{"formula": "V3Co13", "sg": "Amm2", "case": "neutral interstitial hydrogen atom, supercell of 32 atoms", "xc": "DFT-PBEsol", "remark": "doubtful", "largest shift of a host atom [Å]": 0.095}